{"formula": "CaLaPd₄Ga₂", "sg": "P6̄m2, no. 187", "xc": "PBEsol", "remark": "without LO-TO splitting", "highest-frequency Γ mode without LO–TO splitting [cm^-1]": 213}
{"formula": "HfNb₅C₄", "sg": "C2/m, no. 12", "xc": "PBEsol", "remark": "without LO-TO splitting", "highest-frequency Γ mode without LO–TO splitting [cm^-1]": 700}
{"formula": "Fe₂Co₅Si", "sg": "Pbam, no. 55", "xc": "PET-OMat-S (machine-learned potential)", "remark": "without LO-TO splitting", "highest-frequency Γ mode without LO–TO splitting [cm^-1]": 383}
{"formula": "CaAu₂AgZn₂", "sg": "P3̄m1, no. 164", "xc": "PET-OMAD-S (machine-learned potential)", "remark": "without LO-TO splitting", "highest-frequency Γ mode without LO–TO splitting [cm^-1]": 190}
{"formula": "RbKC₂", "sg": "Pnma, no. 62", "xc": "PET-MAD-S 1.6 (machine-learned potential)", "remark": "without LO-TO splitting", "highest-frequency Γ mode without LO–TO splitting [cm^-1]": 1897}
{"formula": "V₂Mo₁₃", "sg": "P1̄, no. 2", "xc": "PET-OMAD-S (machine-learned potential)", "remark": "without LO-TO splitting", "highest-frequency Γ mode without LO–TO splitting [cm^-1]": 262}
{"formula": "Fe₂Al₃", "sg": "I4/mmm, no. 139", "xc": "MACE-MPA-0 (machine-learned potential)", "remark": "without LO-TO splitting", "highest-frequency Γ mode without LO–TO splitting [cm^-1]": 365}
{"formula": "MgLaY", "sg": "I4mm, no. 107", "xc": "PBEsol", "remark": "without LO-TO splitting", "highest-frequency Γ mode without LO–TO splitting [cm^-1]": 203}
{"formula": "Ba₃Ag₅", "sg": "Cmcm, no. 63", "xc": "MACE-MPA-0 (machine-learned potential)", "remark": "without LO-TO splitting", "highest-frequency Γ mode without LO–TO splitting [cm^-1]": 117}
{"formula": "La₃CoAl₃Sn₂", "sg": "P6̄2m, no. 189", "xc": "MACE-MPA-0 (machine-learned potential)", "remark": "without LO-TO splitting", "highest-frequency Γ mode without LO–TO splitting [cm^-1]": 291}
{"formula": "VIr₅", "sg": "Cmmm, no. 65", "xc": "PBEsol", "remark": "without LO-TO splitting", "highest-frequency Γ mode without LO–TO splitting [cm^-1]": 251}
{"formula": "Mg₃Pd₂In", "sg": "P4/mmm, no. 123", "xc": "MACE-MPA-0 (machine-learned potential)", "remark": "without LO-TO splitting", "highest-frequency Γ mode without LO–TO splitting [cm^-1]": 266}
{"formula": "Ca₃Zn₂Ga", "sg": "P4/mmm, no. 123", "xc": "PBEsol", "remark": "without LO-TO splitting", "highest-frequency Γ mode without LO–TO splitting [cm^-1]": 180}
{"formula": "CoAsO4", "sg": "C2/m", "xc": "PET-OMAD-S+D3(BJ) (machine-learned potential)", "remark": "without LO-TO splitting", "highest-frequency Γ mode without LO–TO splitting [cm^-1]": 662}
{"formula": "MoFe₂Pt₃", "sg": "P4/mmm, no. 123", "xc": "PET-OMat-S (machine-learned potential)", "remark": "without LO-TO splitting", "highest-frequency Γ mode without LO–TO splitting [cm^-1]": 240}
{"formula": "Cu₂P", "sg": "P4/nmm, no. 129", "xc": "PBEsol", "remark": "without LO-TO splitting", "highest-frequency Γ mode without LO–TO splitting [cm^-1]": 373}
{"formula": "Pb₂SnS₂Te", "sg": "P3̄m1, no. 164", "xc": "PET-OMat-S (machine-learned potential)", "remark": "without LO-TO splitting", "highest-frequency Γ mode without LO–TO splitting [cm^-1]": 206}
{"formula": "Ti₃Cu₂Ga", "sg": "P4/mmm, no. 123", "xc": "PET-MAD-S 1.6 (machine-learned potential)", "remark": "without LO-TO splitting", "highest-frequency Γ mode without LO–TO splitting [cm^-1]": 266}
{"formula": "Ti₂VFe", "sg": "P4/mmm, no. 123", "xc": "PBEsol", "remark": "without LO-TO splitting", "highest-frequency Γ mode without LO–TO splitting [cm^-1]": 309}
{"formula": "Ca₃PdIn₃Ge₂", "sg": "P6̄2m, no. 189", "xc": "PBEsol", "remark": "without LO-TO splitting", "highest-frequency Γ mode without LO–TO splitting [cm^-1]": 206}
{"formula": "LaInZnTe₃", "sg": "P2₁/m, no. 11", "xc": "PET-MAD-S 1.6 (machine-learned potential)", "remark": "without LO-TO splitting", "highest-frequency Γ mode without LO–TO splitting [cm^-1]": 183}
{"formula": "Ta₂WB₂", "sg": "P4/mbm, no. 127", "xc": "PET-OMat-S (machine-learned potential)", "remark": "without LO-TO splitting", "highest-frequency Γ mode without LO–TO splitting [cm^-1]": 585}
{"formula": "Sr₂YCu₃O₆", "sg": "P4/mmm, no. 123", "xc": "PBEsol", "remark": "without LO-TO splitting", "highest-frequency Γ mode without LO–TO splitting [cm^-1]": 659}
{"formula": "Y₂PdGe₂", "sg": "P4/mbm, no. 127", "xc": "PET-MAD-S 1.6 (machine-learned potential)", "remark": "without LO-TO splitting", "highest-frequency Γ mode without LO–TO splitting [cm^-1]": 236}
{"formula": "La₃Zn₂", "sg": "I4/mmm, no. 139", "xc": "PET-MAD-S 1.6 (machine-learned potential)", "remark": "without LO-TO splitting", "highest-frequency Γ mode without LO–TO splitting [cm^-1]": 112}
{"formula": "MgLa₂Y", "sg": "I4̄m2, no. 119", "xc": "SevenNet-l3i5 (machine-learned potential)", "remark": "without LO-TO splitting", "highest-frequency Γ mode without LO–TO splitting [cm^-1]": 109}
{"formula": "BiGaO₃", "sg": "Pnma, no. 62", "xc": "SevenNet-0 (machine-learned potential)", "remark": "without LO-TO splitting", "highest-frequency Γ mode without LO–TO splitting [cm^-1]": 616}
{"formula": "BaNiSi", "sg": "Cmce, no. 64", "xc": "PBEsol", "remark": "without LO-TO splitting", "highest-frequency Γ mode without LO–TO splitting [cm^-1]": 456}
{"formula": "TiWCr₂N₂", "sg": "P4mm, no. 99", "xc": "PET-OMat-S (machine-learned potential)", "remark": "without LO-TO splitting", "highest-frequency Γ mode without LO–TO splitting [cm^-1]": 605}
{"formula": "Hg₂Zn₃Se₄Te", "sg": "R3m, no. 160", "xc": "MACE-MPA-0+D3(BJ) (machine-learned potential)", "remark": "without LO-TO splitting", "highest-frequency Γ mode without LO–TO splitting [cm^-1]": 219}
{"formula": "MgAgSn", "sg": "I4/mmm, no. 139", "xc": "PBEsol", "remark": "without LO-TO splitting", "highest-frequency Γ mode without LO–TO splitting [cm^-1]": 217}
{"formula": "MgZr2Ti", "sg": "P4/mmm", "xc": "PBEsol", "remark": "without LO-TO splitting", "highest-frequency Γ mode without LO–TO splitting [cm^-1]": 253}